Computed values

Task: estimate the r²SCAN result for Fe5Co(11-20) [P-3m1, trigonal] (slab thickness = 4.0 Å).
Answer: DOS near E_F (about ±0.2 eV) 0.856 states/eV per atom, spin polarization near E_F -65.93 % and highest spin magnetic moment among all atomic sites 2.980 μ_B